DFT results

- orthorhombic PbSi7 (Amm2, No. 38): HSE06 (remark: doubtful: the gap is so narrow that the bands may be crossed or inverted) calculated band gap 0.13 eV
- tetragonal Al2PSb (P-4m2, No. 115): GW (G₀W₀@PBE) calculated band gap 1.27 eV
- AsSb3Se3Te3 (R3m): PBE+D3(BJ) calculated band gap 0.17 eV
- MoPt (P4/mmm): PBE calculated band gap 0.00 eV
- K3IBr2 (P-3m1): HSE06 calculated band gap 4.65 eV
- LaGdO3 (P3m1): HSE06 calculated band gap 5.62 eV
- Mg4CdZnO6 (P-3m1): LDA calculated band gap 2.03 eV
- K2AuF4 (C2/m), started as P2/c: PBEsol calculated band gap 0.00 eV
- tetragonal BaTe2 (I4/mcm, No. 140), -1% (001) biaxial strain: GW (G₀W₀@PBE) calculated band gap 0.88 eV
- K2Te (Fm-3m): GW (G₀W₀@PBE) calculated band gap 3.94 eV
- InAlAsSb (P3m1), -2% uniaxial strain along [11-20]: r2SCAN calculated band gap 0.00 eV
- trigonal ZnMg2O3 (P3m1, No. 156), P3m1 chemical order, 33% hetero-pairs: HSE06 calculated band gap 3.75 eV
- hexagonal ScInSe3 (P63/mmc, No. 194): PW91 (remark: doubtful: the gap is so narrow that the bands may be crossed or inverted) calculated band gap 0.06 eV
- ScTaO4 (P-4m2): PBEsol calculated band gap 2.55 eV
- zinc-blende BeSe (F-43m): GW (G₀W₀@LDA) calculated band gap 3.54 eV; vs measured: band gap = 4.2 eV
- monoclinic Sb4Se3Te3 (P2/m, No. 10): HSEsol (remark: doubtful: the step to a band edge, which was taken from another method's bands, may not hold here) calculated band gap 0.00 eV; vs measured: Sb2Se1.5Te1.5 (alloy): optical gap = 0.09 eV (optical properties)
- orthorhombic ZnGeN2 (Pna21), +3% biaxial strain in the (001) plane: PBEsol calculated band gap 1.58 eV; vs measured: unstrained ZnGeN2 (Pna21): band gap = 3.2 eV
- tetragonal Mg2NaKAs2 (P4mm, No. 99), biaxially strained by +3% in the (100) plane, cell otherwise fixed: TPSS calculated band gap 0.96 eV
- alpha-SnWO4: HSE06@PBE calculated band gap 2.13 eV; vs measured: band gap = 1.7 eV (α, approximate)
- cubic perovskite PbCsF3: HSE06+D3(BJ) calculated band gap 4.03 eV
- orthorhombic GeSnO4 (Cmmm, No. 65), -1.5% uniaxial deformation along [010]: LDA (VWN) calculated band gap 0.96 eV
- MoWTe4, two-dimensional (2D) nanosheet, isotropic in-plane strain of +2%: PBE calculated band gap 0.00 eV
- HfSnSe2S2, sheet, -1.6% uniaxial strain in its plane, at right angles to a shortest lattice vector: PBE calculated band gap 0.00 eV
- monoclinic TiZrHf2N4 (P2/m, No. 10), biaxially strained by +2% in the (001) plane, cell otherwise fixed: PBE calculated band gap 0.00 eV